| crystal | case | theory | remark | segregation energy from its most stable site in bulk Ir (negative if bound) [eV] |
|---|---|---|---|---|
| interstitial O at the asymmetric 52.2° grain boundary (3 -4 0)/(2 -11 10) (Σ75) in fcc Ir | site ranked 94 of 132 from the most stable by a learned potential, 0.9 solute atoms per nm² | GGA-PBEsol | not checked against measurements; the solute changed the boundary's structure | -0.93 |